Formula	Case	Theory	Remark	Result
gas-phase silyl-transfer TS leading from the reactants MoOF4 and SiH4 to the products MoO(SiH3)F3 and HF	singlet path	ωB97X-V	-	length of the Mo-F bond being cleaved 2.14 angstrom; Mayer bond order of the breaking Mo–F bond 0.40; length of the H-Si bond being cleaved 1.80 angstrom; Mayer bond order of the breaking H–Si bond 0.34; Mo-Si distance (forming bond) 2.85 angstrom; MBO of the forming Mo–Si bond 0.60
first-order saddle point on the gas-phase ligand-exchange pathway from MoO2F2 + SiH2Cl2 to MoO2ClF + SiH2ClF	singlet path	ωB97X-D3(BJ)	-	length of the Mo-F bond being cleaved 2.17 angstrom; Mayer bond order of the breaking Mo–F bond 0.28; length of the Si-Cl bond being cleaved 2.38 angstrom; Mayer bond order of the breaking Si–Cl bond 0.56; Mo-Cl distance (forming bond) 2.41 angstrom; MBO of the forming Mo–Cl bond 0.67
gaseous MoF2⁺	quartet, cation of: molybdenum difluoride	ωB97X-D3(BJ)	-	Mo–F interatomic distance (central atom to ligand) 1.804 angstrom; angle between two Mo–F bonds 128 °
activated complex in the gas-phase reaction between MoOF4 and SiCl(OSiH3)3 yielding MoOClF3 and SiF(OSiH3)3	singlet path; second reactant: a molecular model of a chloride; surface modeled: silica	ωB97X-D3(BJ)	-	length of the Mo-F bond being cleaved 2.11 angstrom; Mayer bond order of the breaking Mo–F bond 0.33; length of the Si-Cl bond being cleaved 2.29 angstrom; Mayer bond order of the breaking Si–Cl bond 0.60; Mo-Cl distance (forming bond) 2.46 angstrom; MBO of the forming Mo–Cl bond 0.70
the reactant complex of the gas-phase reaction MoOF4 + cyclo[NHSiH2NHSiH2] → MoO(NHSiH2NHSiH2F)F3	singlet; second reactant: a molecular model of a silazane ring of two Si; surface modeled: silicon nitride	ωB97X-D3(BJ)	-	r(Mo–F) of the scissile bond 1.86 angstrom; MBO of the Mo–F bond that breaks in the reaction 0.89; r(Si–N) of the scissile bond 1.79 angstrom; MBO of the Si–N bond that breaks in the reaction 0.90; molybdenum–nitrogen distance for the bond that the reaction forms 2.39 angstrom; MBO(Mo–N) for the bond formed during the reaction 0.38
product complex for the gas-phase protonolysis reaction MoOF4 + HI → MoOF3I + HF	singlet	ωB97X-D3(BJ)	-	r(Mo–F) of the scissile bond 2.53 angstrom; MBO of the Mo–F bond that breaks in the reaction 0.19; r(H–I) of the scissile bond 2.72 angstrom; MBO of the H–I bond that breaks in the reaction 0.05; molybdenum–iodine distance for the bond that the reaction forms 2.66 angstrom; MBO(Mo–I) for the bond formed during the reaction 1.09
MoH(O)F3···AlH2F product complex formed by gas-phase ligand exchange between MoOF4 and AlH3	singlet	ωB97X-V	-	r(Mo–F) of the scissile bond 3.94 angstrom; MBO of the Mo–F bond that breaks in the reaction 0.00; r(Al–H) of the scissile bond 2.75 angstrom; MBO of the Al–H bond that breaks in the reaction 0.00; molybdenum–hydrogen distance for the bond that the reaction forms 1.67 angstrom; MBO(Mo–H) for the bond formed during the reaction 0.92
gas-phase reaction MoOF4 + Si(OH)(OSiH3)3 → MoO(OSi(OSiH3)3)F3 + HF	second reactant: a molecular model of a lone silanol; surface modeled: silica	ωB97X-D3(BJ)	-	length of the reacting Mo–F bond in the first reactant 1.84 angstrom; Mayer bond order of the first reactant's reacting molybdenum–fluorine bond 0.90; first reactant's Hirshfeld charge on molybdenum 1.13 e; reacting H-O bond distance in reactant 2 0.96 angstrom; BO_Mayer(H–O) of the reacting bond in reactant 2 0.93
the transition state of the gas-phase reaction MoF6 + Si(NH2)(OSiH3)3 → Mo(NHSi(OSiH3)3)F5 + HF	singlet path; second reactant: a molecular model of an amino group on oxide; surface modeled: silicon oxynitride	ωB97X-D3(BJ)	-	length of the Mo-F bond being cleaved 2.35 angstrom; Mayer bond order of the breaking Mo–F bond 0.43; length of the H-N bond being cleaved 1.44 angstrom; Mayer bond order of the breaking H–N bond 0.22; Mo-N distance (forming bond) 2.05 angstrom; MBO of the forming Mo–N bond 0.91
intermediate complex in the ligand exchange MoOF4 + AlCl3 → MoOClF3 + AlCl2F in the gas phase	singlet, with both the old and the new bonds	ωB97X-D3(BJ)	-	r(Mo–F) of the scissile bond 2.23 angstrom; MBO of the Mo–F bond that breaks in the reaction 0.27; r(Al–Cl) of the scissile bond 2.29 angstrom; MBO of the Al–Cl bond that breaks in the reaction 0.60; molybdenum–chlorine distance for the bond that the reaction forms 2.47 angstrom; MBO(Mo–Cl) for the bond formed during the reaction 0.71
gas-phase reaction MoOF4 + cyclo[NHSiH2NHSiH2] → MoO(NHSiH2NHSiH2F)F3	second reactant: a molecular model of a silazane ring of two Si; surface modeled: silicon nitride	ωB97X-D3(BJ)	the new group bends back onto the metal, which a surface may not allow	interatomic distance of the former Mo–F bond in the product 4.99 angstrom; Mayer bond order (MBO) of the cleaved Mo–F bond in the product 0.00; interatomic distance R(Mo-N) of the newly created bond in the product 1.92 angstrom; MBO(Mo–N) for the new bond in the product 1.13; interatomic distance R(Si-F) of the newly created bond in the product 1.61 angstrom; MBO(Si–F) for the new bond in the product 1.08
gas-phase conversion of MoF5 to MoF4I via protonolysis by HI with release of HF	-	ωB97X-D3(BJ)	-	length of the reacting Mo–F bond in the first reactant 1.81 angstrom; Mayer bond order of the first reactant's reacting molybdenum–fluorine bond 0.96; first reactant's Hirshfeld charge on molybdenum 1.08 e; reacting H-I bond distance in reactant 2 1.61 angstrom; BO_Mayer(H–I) of the reacting bond in reactant 2 0.99
gaseous MoF2Cl	name: chlorodifluoromolybdenum	ωB97X-D3(BJ)	-	Mo–F interatomic distance (central atom to ligand) 1.852 angstrom; Mo–Cl interatomic distance 2.250 angstrom; θ_min(Cl–Mo–F) 119 °; widest angle at molybdenum between Mo–Cl and Mo–F bonds 120 °; angle between two Mo–F bonds 121 °
gas-phase reaction MoOF4 + cyclo[NHSiH2NHSiH2] → MoO(cyclo[NSiH2NHSiH2])F3 + HF	second reactant: a molecular model of a silazane ring of two Si; surface modeled: silicon nitride	ωB97X-D3(BJ)	-	length of the reacting Mo–F bond in the first reactant 1.84 angstrom; Mayer bond order of the first reactant's reacting molybdenum–fluorine bond 0.90; first reactant's Hirshfeld charge on molybdenum 1.13 e
the transition state of the gas-phase ligand exchange MoOF4 + AlH3 → MoH(O)F3 + AlH2F	singlet path, step 2 of 2	ωB97X-D3(BJ)	-	r(Mo–F) of the scissile bond 2.33 angstrom; MBO of the Mo–F bond that breaks in the reaction 0.21; r(Al–H) of the scissile bond 2.14 angstrom; MBO of the Al–H bond that breaks in the reaction 0.12; molybdenum–hydrogen distance for the bond that the reaction forms 1.73 angstrom; MBO(Mo–H) for the bond formed during the reaction 0.81
product complex of the gas-phase ligand exchange MoF6 + Al(N(CH3)2)3 → Mo(N(CH3)2)F5 + Al(N(CH3)2)2F	singlet	ωB97X-V	-	r(Mo–F) of the scissile bond 3.65 angstrom; MBO of the Mo–F bond that breaks in the reaction 0.00; r(Al–N) of the scissile bond 3.52 angstrom; MBO of the Al–N bond that breaks in the reaction 0.00; molybdenum–nitrogen distance for the bond that the reaction forms 1.88 angstrom; MBO(Mo–N) for the bond formed during the reaction 1.38
Mo(C2H5)F5···Zn(C2H5)F product complex formed by gas-phase ligand exchange between MoF6 and Zn(C2H5)2	singlet	ωB97X-D3(BJ)	-	r(Mo–F) of the scissile bond 2.05 angstrom; MBO of the Mo–F bond that breaks in the reaction 0.50; r(Zn–C) of the scissile bond 4.40 angstrom; MBO of the Zn–C bond that breaks in the reaction 0.00; molybdenum–carbon distance for the bond that the reaction forms 2.15 angstrom; MBO(Mo–C) for the bond formed during the reaction 1.05
reaction MoF5(g) + SiH4(g) → Mo(SiH3)F4(g) + HF(g)	-	ωB97X-D3(BJ)	-	length of the reacting Mo–F bond in the first reactant 1.81 angstrom; Mayer bond order of the first reactant's reacting molybdenum–fluorine bond 0.96; first reactant's Hirshfeld charge on molybdenum 1.08 e; reacting H-Si bond distance in reactant 2 1.48 angstrom; BO_Mayer(H–Si) of the reacting bond in reactant 2 0.96
first-order saddle point on the gas-phase ligand-exchange pathway from MoOF4 + Al(CH3)3 to MoO(CH3)F3 + Al(CH3)2F	singlet path, step 2 of 2	ωB97X-D3(BJ)	-	r(Mo–F) of the scissile bond 2.40 angstrom; MBO of the Mo–F bond that breaks in the reaction 0.21; r(Al–C) of the scissile bond 2.51 angstrom; MBO of the Al–C bond that breaks in the reaction 0.18; molybdenum–carbon distance for the bond that the reaction forms 2.19 angstrom; MBO(Mo–C) for the bond formed during the reaction 0.98
gas-phase insertion reaction of SiCl2 with MoOF4 giving MoO(SiCl2F)F3	-	ωB97X-D3(BJ)	-	interatomic distance of the former Mo–F bond in the product 3.47 angstrom; Mayer bond order (MBO) of the cleaved Mo–F bond in the product 0.00; interatomic distance R(Mo-Si) of the newly created bond in the product 2.53 angstrom; MBO(Mo–Si) for the new bond in the product 0.88; interatomic distance R(Si-F) of the newly created bond in the product 1.58 angstrom; MBO(Si–F) for the new bond in the product 1.19
product adduct of MoF5 and SiF(NH2)3 resulting from the gas-phase reaction between MoF6 and Si(NH2)3	doublet; second reactant: a molecular model of a K centre, which is a threefold Si with an unpaired electron; surface modeled: silicon nitride	ωB97X-D3(BJ)	-	r(Mo–F) of the scissile bond 3.77 angstrom; MBO of the Mo–F bond that breaks in the reaction 0.00; silicon–fluorine distance for the bond that the reaction forms 1.59 angstrom; MBO(Si–F) for the bond formed during the reaction 1.16
MoClF5···Al(CH3)2F product complex formed by gas-phase ligand exchange between MoF6 and Al(CH3)2Cl	singlet	ωB97X-D3(BJ)	-	r(Mo–F) of the scissile bond 2.11 angstrom; MBO of the Mo–F bond that breaks in the reaction 0.46; r(Al–Cl) of the scissile bond 3.53 angstrom; MBO of the Al–Cl bond that breaks in the reaction 0.00; molybdenum–chlorine distance for the bond that the reaction forms 2.23 angstrom; MBO(Mo–Cl) for the bond formed during the reaction 1.31
gaseous MoO2F2	-	PBE0-D3(BJ)	-	r(Mo–F) between the central atom and the ligand 1.838 angstrom; r(Mo–O) between the central atom and the ligand 1.66 angstrom; IAO atomic charge at the Mo centre 1.96 e; Q_Bader(Mo), central atom 2.80 e
gas-phase formation of MoO(CH3)F3 and Al(CH3)2F from MoOF4 and Al(CH3)3 via ligand exchange	-	ωB97X-D3(BJ)	-	length of the reacting Mo–F bond in the first reactant 1.84 angstrom; Mayer bond order of the first reactant's reacting molybdenum–fluorine bond 0.90; first reactant's Hirshfeld charge on molybdenum 1.13 e; reacting Al-C bond distance in reactant 2 1.96 angstrom; BO_Mayer(Al–C) of the reacting bond in reactant 2 1.05; Hirshfeld atomic charge q(Al) in the second reactant 0.59 e